At the SCAN level, tetragonal Al2CS in P-4m2 (remark: doubtful: it includes the strain energy of another functional's geometry) shows a formation energy of -0.7 eV/atom.

At the HSE06 level, monoclinic Sr2CaPd3Si6 (strontium calcium palladium silicide) in C2/m (remark: without LO-TO splitting) shows a highest zone-center phonon frequency of 342 cm-1.

According to AM05, Sc2Te in P4/nmm (remark: without LO-TO splitting) has a highest zone-center phonon frequency of 226 cm-1.

According to r²SCAN, rhombohedral intermetallic Rh2PtNiAl4 in R-3m (+4.5% shear strain between [1-100] and [0001]) has a lowest optical phonon at the zone centre (negative if imaginary) of 97.84 cm⁻¹.

According to SCAN+rVV10, trigonal LiAlTe2 (lithium aluminum telluride) in P-3m1 has a calculated smallest direct gap of 1.625 eV.

At the PBEsol level, Tl4H3F in I4/mmm (remark: without LO-TO splitting) shows a highest zone-center phonon frequency of 363 cm-1.

According to r²SCAN, Fe2BiSbO8 in Immm (remark: not the ground state) has a density of states within about 0.4 eV of the Fermi level of 0.079 states/eV per atom, a spin polarisation near the Fermi level of 79.45 %, a highest zone-centre vibration of the computed cell of 712.5 cm⁻¹ and a largest spin moment on one atom of 4.090 μB.

According to optB88-vdW, trigonal GeSSe in P-3m1 (on the lattice of HfSSe) has a lowest optical phonon at the zone centre (negative if imaginary) of 20.49 cm⁻¹.

According to r²SCAN, orthorhombic intermetallic Pt5Cd in Cmmm has a calculated band gap of 0.0 eV.

At the r²SCAN level, SrZrPd2 in P4/mmm (-1.5% biaxial strain in the (001) plane, other dimensions held) shows a density of states within about 0.2 eV of the Fermi level of 0.629 states/eV per atom, an energy relative to the unstrained cell of 5.989 meV/atom and a mean in-plane stress, positive in tension of -2.946 GPa.

At the MACE-MPA-0+D3(BJ) (machine-learned potential) level, rhombohedral Zn2SSe in R3m (+2% biaxial strain in the (0001) plane, other dimensions held) shows an energy relative to the unstrained cell of 8.467 meV/atom and a mean in-plane stress, positive in tension of 3.051 GPa.

At the rigid-ion Morse (force field) level, cubic Zr3SnO8 (zirconium tin oxide) in P-43m shows a volume of 11 Å³/atom.

According to PET-OMat-S+D3(BJ) (machine-learned potential), monoclinic K4H4TeSSe2 in Cm has a formation energy of -0.7 eV/atom.

According to PBEsol, tetragonal CsNaSeO4 in I-4 has a mean electron effective mass of 0.64 m_e.

At the HSE06 level, Pb3SSe2 in P-3m1 shows a formation energy of -0.6 eV/atom.

At the SOGGA level, rhombohedral Ba2OsBiO6 (barium osmium bismuth oxide) in R-3 (remark: not the ground state) shows a net magnetic moment of 0.3 μB/atom.